Simulation summary

hybrid DFT (HSE06) gives YSc₂In₃Se₆ (No. 193) a calculated E_g (direct) of 0.64 eV and a calculated band gap in the presence of spin-orbit coupling of 0.60 eV. r2SCAN+rVV10 gives SnSbTe₂I (No. 150) a barrier height for layer gliding of 0.70 meV Å⁻² and a sliding energy barrier (higher value if there are two interlayer gaps) of 0.91 meV Å⁻². r2SCAN+rVV10 gives GaTi₂VO₈ (No. 64) a V/N of 10 Å³/atom. r2SCAN+D4 gives CuTe (No. 164) a total magnetic moment per atom of 0.0 μB/atom.